Q: What does r2SCAN+rVV10 give for a surface Si atom (bonded to 4 O, and to N of the adsorbate; 1.5 Å below the adsorbate-free surface's top heavy atom) beside intact adsorbed pyridine on dried amorphous SiO2, with strained, exposed Si and 1.4 free OH per nm² (coverage 0.69 per nm²) (remark: one small patch, and a learned potential made the glass; the surface is metastable, as it has a lower form)?
A: The distance from Si to its nearest bonded O neighbour is 1.70 angstrom, the longest Si–O bond is 1.74 angstrom and the length of the Si-N bond to the adsorbed species is 1.89 angstrom.